{"formula": "Y3CaO2N2", "sg": "R-3m", "xc": "DFT (r2SCAN)", "difference in reflectivity between polarization directions at a wavelength of 633 nm [points]": 13, "⟨ε_2^inter⟩ (λ = 800–2500 nm)": 10.0, "⟨σ_abs⟩/V over the 700–1350 nm band for a small sphere in H₂O [μm² per μm³]": 31.5, "⟨σ_abs⟩/V over the 400–700 nm band for a small sphere in H₂O [μm² per μm³]": 14.9}
{"formula": "MoP2S2", "sg": "P3m1", "xc": "hybrid DFT (HSE06)", "computed lowest direct bandgap [eV]": 1.99}
{"formula": "BaPtO3", "sg": "P63cm", "xc": "hybrid DFT (HSE06)", "computed lowest direct bandgap [eV]": 3.76}
{"formula": "TiTe3", "sg": "P2_1/m", "case": "(10-1) surface plane", "xc": "r2SCAN+rVV10", "workfunction [eV]": 4.59}
{"formula": "ordered Mg0.75Cd0.25Te2", "sg": "R-3", "xc": "HSEsol", "computed lowest direct bandgap [eV]": 1.64, "computed electronic band gap E_g with SOC included [eV]": 1.37, "mass per unit volume [g/cm³]": 5.79, "energy above the convex hull of competing phases [meV per atom]": 15}
{"formula": "LaY3Rh3PtSbTe3", "sg": "Amm2", "case": "(100) surface", "xc": "r2SCAN+rVV10", "remark": "may be polar", "surface energy per unit area [J/m^2]": 1.20}
{"formula": "BaSi7P10", "sg": "P1", "xc": "hybrid DFT (HSE06)", "computed lowest direct bandgap [eV]": 1.48, "computed electronic band gap E_g with SOC included [eV]": 1.37}
{"formula": "Ga2MgGeN4", "sg": "I-4", "case": "(100) surface plane", "xc": "DFT (r2SCAN)", "surface energy per unit area [J/m^2]": 2.56}